DFT results

We ran HSE06 on r2SCAN geometries on an O atom (bonded to 1 Ga and 2 Zn; 3.30 Å from the defect) at interstitial H (charge -1; as a hydroxyl; nearest metals Zn at 2.2 Å, Zn at 2.4 Å, Zn at 2.4 Å, Ga at 2.6 Å and In at 2.9 Å) in amorphous In-Ga-Zn oxide (In:Ga:Zn = 1:1:4) (remark: such values missed their lab check; a learned potential made the glass; it may ionize in a larger cell; metals trap two of the electrons, and in HSE06 such forms are almost never as stable as charge +1; the sign means little, as η is near 1) and found that its ¹⁷O quadrupolar coupling constant C_Q is 4.03 MHz.
We ran optB88-vdW//rev-vdW-DF2 on cyclo[C(CH2CH3)(SiI2)CHCHCHCH] adsorbed on Si-terminated NiSi2(111) (remark: the same calculation in rev-vdW-DF2 missed its lab check) and found that its reaction energy of formation from gaseous CH₄, SiH₄, HI and H₂ is 3.93 eV.
We ran r2SCAN+rVV10//rev-vdW-DF2 on surface decomposition of Ir(PF₃)* to Ir* + PF₃* over Ir(111) (remark: the same calculation in rev-vdW-DF2 missed its lab check) and found that its Ea from the adsorbed reactant is 0.53 eV.
When the reaction O-H* + (O)2Hf(C5H5)(NMe2)* → (O)3Hf(C5H5)* + HNMe2 (later ligand exchange; following O-H* + HfCp(NMe2)3 → O-Hf(C5H5)(NMe2)2* + HNMe2 and then O-H* + O-Hf(C5H5)(NMe2)2* → (O)2Hf(C5H5)(NMe2)* + HNMe2; the grafted Hf is bonded to two O of the surface) on a-SiO₂ with 4.1 OH/nm² (1.45 nm² cell) is calculated with r2SCAN+rVV10 (remark: not checked against measurements; may be largely strain; one patch of a glass that a learned potential made), the ΔE to the non-interacting products (reaction energy) is 0.22 eV, the ΔE(ads. products), pre-desorption reaction energy is -1.08 eV and the E_des (product) is 1.30 eV.